Calculated properties

formula & space group & case & functional & E_vac − E_F [eV] \\
\hline
MnNiN₂ & I4̄2d & (110)-oriented surface, t_film = 9.0 Å & MS-PBEl & 4.79 \\
SrPd5Bi2 & - & (001) film, about 12 Å thick (on the ordered crystal's own axes) & vdW-DF-cx & 4.35 \\
TiWNi2Si2 & P21/m & (010) surface, 9.0 Å film & r2SCAN meta-GGA & 4.68 \\
MgZrNi2 & Amm2 & (010) surface, 5.0 Å film & HSE06 hybrid DFT & 3.81 \\
Ba₂Pt₂In & C2/c & (100)-oriented surface, t_film = 10.1 Å & DFT (PBEsol) & 2.45 \\
MgCu₃Zn₂ & - & thin film exposing the (101̄0) face, around 11 angstroms thick, outermost copper swapped out for silver & HSE06 hybrid DFT & 4.10 \\
TaSiP & - & (100) film, about 8 Å thick (on the ordered crystal's own axes) & DFT (PBEsol) & 4.75 \\
NbW₃Mo & Fmm2 & (010)-oriented surface, t_film = 9.0 Å & HSE06 hybrid DFT & 4.78 \\
TaSn₂ & Fddd & (100)-oriented surface, t_film = 4.2 Å & HSE06 hybrid DFT & 4.12 \\
Ti₂RhC & R3̄m & (112̄0)-oriented surface, t_film = 5.9 Å & HSE06 hybrid DFT & 3.42 \\
Ti₂Mo₃ & C2/m & (100)-oriented surface, t_film = 12.7 Å & r2SCAN meta-GGA & 3.46 \\
Mn2AlSi & I4/mmm & (100) surface, 3.7 Å film & DFT (PBEsol) & 4.54 \\
IrNi2Sb6 & P-31m & (11-20) surface, 13.3 Å film & DFT (PBEsol) & 4.66 \\
La2ScGe2 & P4/mbm & (100) surface, 7.5 Å film & DFT-LDA & 2.76 \\
Ti2Ni2CuAl5 & P4/mbm & (100) surface, 4.3 Å film & HSE06 hybrid DFT & 4.20 \\
Pd₇CuP₂ & I4/mmm & (100)-oriented surface, t_film = 5.8 Å & DFT (PBEsol) & 4.80 \\
Ru2AuAl3 & - & (110) film, about 11 Å thick (on the ordered crystal's own axes), with Mg for the outermost Al & HSE06 hybrid DFT & 4.23 \\
NbCoGe & Pnma & (010)-oriented surface, t_film = 3.7 Å & r2SCAN meta-GGA & 4.61 \\
Ti₅Se₄ & I4/m & (001)-oriented surface, t_film = 5.1 Å & HSE06 hybrid DFT & 3.66 \\
Ta3W5 & P4/mmm & (110) surface, 11.3 Å film & DFT (PBEsol) & 4.81 \\
Hf4AuZnC2 & P-6m2 & (11-20) surface, 4.9 Å film & HSE06 hybrid DFT & 3.43 \\
ZrVTe₄ & P2/m & nanosheet, 1 monolayer & DFT-LDA & 5.07 \\
MnCo₄ & I4/m & (110)-oriented surface, t_film = 3.9 Å & HSE12 & 3.89 \\
ScPdAuZn & F4̄3m & (110)-oriented surface, t_film = 11.3 Å & DFT-LDA & 3.89 \\